DFT results

We ran r2SCAN+rVV10//rev-vdW-DF2 on the reaction cyclo[CH(SiH)CHCHCHCH]* → (Cp)* + SiH* on Si-terminated C54-TiSi2(111) (remark: not checked against measurements; the surface itself rearranges) and found that its ΔE of reaction with adsorbates at infinite separation is -0.06 eV.

When an O atom (bonded to 2 In and 1 Ga; 3.12 Å from the defect) at an O vacancy holding one H (charge +1; as H on metal; the missing O was bonded to 3 In and 1 Ga; nearest metals In at 2.2 Å, In at 2.2 Å, In at 2.3 Å, Ga at 2.4 Å and In at 3.1 Å) in In-Ga-Zn oxide (amorphous, 4:1:1 metal atomic ratio) is calculated with HSE06 on r2SCAN geometries (remark: such values missed their lab check; a learned potential made the glass), the C_Q (e²qQ/h) of ¹⁷O is 5.19 MHz.

We ran r2SCAN meta-GGA on an In atom (bonded to 5 O at 2.08 to 2.23 Å) in low-density amorphous structure of InGaZnO4 at 5.24 grams per cubic centimetre (sample 5, generated by quenching, no defect introduced) (remark: such values missed their lab check, which had only other elements; a learned potential made the glass) and found that its ¹¹⁵In quadrupole coupling C_Q (eQV_zz/h) is 158 MHz and its EFG asymmetry parameter η is 0.41.

When V_O–H complex near the a-HfO2/a-InGa3Zn2O8 interface (z = 0.7 Å into amorphous InGa3Zn2O8, with z = 0 at interface 2) is calculated with HSE06 hybrid DFT (remark: one site in one model), the net magnetic moment (spin only) in charge state +1 is 0.00 μB, the nearest-neighbor distance of the H atom, to Ga, charge state +1 is 1.655 angstrom and the atomic charge of H in the intrinsic atomic orbital basis, charge state +1 is -0.26 e.

We ran DLPNO-CCSD(T)/CBS//B3LYP-D4 plus ωB97M-V/SMD solvation on F⁻-mediated splitting of SiF3-GeH3 (SiGe model cluster) at its Si–Ge bond under aqueous conditions (microsolvated by 3 extra waters, 1 mol/L etchant, associative route) (remark: this method missed its lab check; the change with temperature is unreliable; ωB97M-V's barriers for Ge and SiGe are far above those from measured etch rates) and found that its per-bond log10 TST rate (rate in s⁻¹) for 1 M etchant at T = 80 °C is 4.9.

We ran PBE0-D3(BJ) on r2SCAN+rVV10 geometries on the reaction Si-O + H2O → Si-OH + H-O of one molecule with one Si-O bond in amorphous La2Si2O7 (lowest found in a search over such bonds) (remark: barely checked against measurements; a learned potential made the glass; probably about 0.2 eV too low, to judge by coupled cluster on molecules; the search is unsure in glasses with a metal; the attacked bond doesn't fully break) and found that its ETS (vs. free gas + empty glass) is 0.34 eV.

When the reaction TiCpCl* → TiCl* + (Cp)* on Al-terminated γ-TiAl(110) is calculated with rev-vdW-DF2 (remark: this method puts whole depositions too far uphill), the ΔE of reaction with adsorbates at infinite separation is 1.46 eV.

When a tantalum interstitial in ordered Hf0.5Zr0.5O2 in Cmmm is calculated with r2SCAN with HSE06 band edges (remark: a lower state may be missing; an unsure finite-size correction), the zero-phonon line for hole capture in charge state +3 is 3.17 eV, the relaxation energy E_rel (hole capture, initial charge +3) is 0.90 eV, the ⟨ħω⟩ (h⁺ capture, initial q = +3) is 66 meV, the Huang–Rhys factor (lower bound) for hole capture in the +3 charge state is 13.5, the classical energy barrier for hole capture by multiphonon emission at charge +3 is 1.44 eV and the luminescence band width at 300 K for capture of a hole by the defect with charge +3 is 0.62 eV.

We ran transition-state theory on optB88-vdW//r2SCAN+rVV10 on bis(cyclopentadienyl)dihydridomolybdenum adsorbed on clean Pt(111) surface (1.07 nm² supercell, gas pressure 10 Pa) (remark: not checked against measurements; its electronic state is in doubt; the adsorbed molecule has a nearly broken bond) and found that its log10(θ) at adsorption-desorption equilibrium for the intact molecule, 250 °C, reactions ignored is 0.0.

We ran transition-state theory on PBEsol with r2SCAN+rVV10's prefactor on a single Al adatom on Si(100)-(2×1), with one Cl on each dimer atom (remark: the same calculation in r2SCAN+rVV10 missed its lab check on barriers; a lower site between the capping atoms may have been missed) and found that its jump rate per path along the easiest diffusion direction at 25 °C is 18 s⁻¹, its jump rate per path along the easiest diffusion direction at 100 °C is 2700 s⁻¹, its jump rate per path along the easiest diffusion direction at 250 °C is 800000 s⁻¹ and its jump rate per path along the easiest diffusion direction at 400 °C is 1.9e+07 s⁻¹.

We ran r2SCAN meta-GGA on La on Si's site in HfSiO4 in I41/amd (remark: the spin is unsure) and found that its unpaired electron number in the q = +3 state is 2, its unpaired electron number in the q = +1 state is 0.0, its unpaired electron number in the q = 0 state is 1, its unpaired electron number in the q = -1 state is 0.0 and its on-site magnetic moment of La in the +3 charge state, integrated over the PAW sphere is 0.12 μB.

We ran r2SCAN + Boltzmann transport on H/bcc-W(100) (8.1 atoms nm⁻², randomly deposited, then annealed) (average of 2 samples, 161 Å² surface supercell) (remark: this method missed its lab check; the bare face reconstructs in this cell) and found that its fraction of drift momentum lost in surface scattering, 1 - p (0 if specular) is 0.784 and its thickness-normalised excess resistivity Δρ·d for one surface of a thick film is 15.26 μΩ cm nm.

We ran HSE06-D3(BJ)//r2SCAN+rVV10 on the reaction C3H9Si* + H2O → C3H10OSi + H* at a full inhibitor layer of (dimethylamino)trimethylsilane (bound by SiMe3(NMe2) + H* → SiC3H9* + C2H7N; 3.9 per nm²) on a-Ta2O5 (4.7 OH/nm²) (1.27 nm² periodic slab model) (remark: r2SCAN+rVV10 missed its lab check on layers' densities and losses; a higher saddle may lie on the way; one patch of a glass that a learned potential made; the slab has a lower form) and found that its activation energy Ea referenced to the adsorbed state is 1.77 eV and its ETS − E(separated reactants) is 1.11 eV.

We ran DFT (PBEsol) on Pca2₁ HfO2 with 6.25% Sn on the cation sites (biaxially strained (0%) (111) film, one Hf30Sn2O64 special quasi-random supercell, monodomain state, direction 1 the long axis and direction 3 the polar axis, with P measured from fluorite) (remark: not checked against measurements) and found that its elastic stiffness constant C11 is 364 GPa, its elastic stiffness constant C22 is 393 GPa, its elastic stiffness constant C33 is 383 GPa, its elastic stiffness constant C23 is 127 GPa, its elastic stiffness constant C13 is 105 GPa and its elastic stiffness constant C12 is 143 GPa.

We ran r2SCAN+rVV10//rev-vdW-DF2 on the reaction (Cp)* → cyclo[CCHCHCHCH]* + H* on Al-terminated θ-CuAl2(001) (remark: not checked against measurements) and found that its ΔE of reaction with adsorbates at infinite separation is -0.12 eV.

We ran DFT (PBEsol) on zinc-blende AlN co-doped with 4.17% Be on the cation sublattice and 4.17% O on the anion sublattice (cell and ions relaxed to zero stress, single Al46Be2N46O2 SQS cell) (remark: not checked against measurements) and found that its a is 4.363 angstrom.